Computed values

With r2SCAN-D4//ωB97X-D3(BJ), we obtain for gaseous PtHMe(cod) (name: (1,5-cyclooctadiene)hydrido(methyl)platinum) (remark: not checked against measurements; the ion is at best metastable; a dipole-bound anion wouldn't show in this basis) an adiabatic electron affinity of 0.01 eV. Calculations on gaseous Hf(NMe2)2(OSiH3) (name: bis(dimethylamido)(siloxo)hafnium) with ωB97M-V//ωB97X-D3(BJ) (remark: not checked against measurements) yield an adiabatic electron affinity of 0.39 eV. With B2GP-PLYP-D3(BJ)//ωB97X-D3(BJ), we obtain for gaseous WO2 (name: tungsten dioxide) (remark: this method's mean absolute error is over its lab check's limit; spin-contaminated) an adiabatic electron affinity of 1.96 eV. Calculations on gaseous Al(OH2) (name: aquaaluminium) with PBE0-D3(BJ)//ωB97X-D3(BJ) (remark: not checked against measurements; a structure keeps a stray imaginary mode; the neutral has a lower form; this method's vertical and adiabatic electronic energies are in an impossible order, so at least one is poor) yield an AEA (anion rearranges) of 2.66 eV.